Ga1 Pd1 Zr1 (space group Cm) | DFT-r2SCAN | V/N: 17 A^3/atom